With PBEsol on HSE06 geometries, we obtain for an O vacancy (charge 0; 3.4 Å into the amorphous SiO2 from the interface; nearest its centre are Si at 1.2 Å, Si at 1.2 Å and O at 2.3 Å) in a stack of SiO₂/Si(110) interface (remark: atoms' shifts narrowly missed their lab check; one small model of the interface) a defect-induced Si 2p BE shift without final-state effects (mean of 2 atoms 1.2 Å from the defect center) of -0.11 eV, an initial-state contribution to the defect-induced O 1s binding-energy shift ΔE_B of an individual atom 2.3 Å from the defect center (algebraically lower of 2 distinct shifts at that distance) of 0.03 eV, a change in O 1s binding energy on introducing the defect (initial-state model, 2-atom average for the higher-valued of 2 kinds of site 2.3 Å from the defect centre) of 0.11 eV, a defect-induced initial-state O 1s binding-energy shift averaged over 2 atoms 2.4 Å from the defect center (lower-valued of 2 site types at that distance) of 0.05 eV, a defect-induced ΔE_B(O 1s) (initial state, one atom 2.4 Å from the defect center, higher of 2 distinct values there) of 0.09 eV and a defect-induced Si 2p BE shift without final-state effects (mean of 2 atoms 3.4 Å from the defect center) of -0.04 eV.
Calculations on an O vacancy (charge +2; 0.9 Å into the amorphous SiO2 from the interface at the Si face (0001) of 4H-SiC; nearest its centre are Si at 2.0 Å, Si at 2.3 Å and O at 2.6 Å) in a stack of nitrogen-containing SiO₂ on the ±(0001) surfaces of 4H-SiC with PBEsol on HSE06 geometries (remark: atoms' shifts narrowly missed their lab check; one small model of the interface) yield a defect-induced Si 2p BE shift in the initial-state approximation (one atom, 2.0 Å from the defect center) of 1.60 eV, a defect-induced Si 2p BE shift in the initial-state approximation (one atom, 2.3 Å from the defect center) of 2.23 eV, a defect-induced O 1s BE shift in the initial-state approximation (one atom, 2.6 Å from the defect center) of 2.15 eV, a defect-induced O 1s BE shift in the initial-state approximation (one atom, 2.7 Å from the defect center) of 2.00 eV, a defect-induced C 1s BE shift without final-state effects (mean of 2 atoms 2.8 Å from the defect center) of 1.55 eV and a defect-induced N 1s BE shift in the initial-state approximation (one atom, 2.8 Å from the defect center) of 2.05 eV.